First-principles data

crystal, system, method, remark, stretched Mo-O bond length in the TS geometry (bond breaking) [angstrom], modulus of the imaginary harmonic frequency of the transition structure on a rigid slab [cm-1], net Bader charge of the adsorbate at the transition state [e], ZPE correction to the forward barrier [eV]
MoOCl2–O bond-breaking step MoO2Cl2* → MoOCl2* + O* on Si-terminated t-MoSi2(112) with 6.5 CH3 nm⁻² preadsorbed, supercell area of 1.24 nm², rev-vdW-DF2, "the layer has a lower arrangement that the search missed; the surface itself rearranges; the layer rearranges into a higher form than its reference, and a lower one may exist; may include a further rebuilding of the surface", 2.69, 186, -3.24, -0.02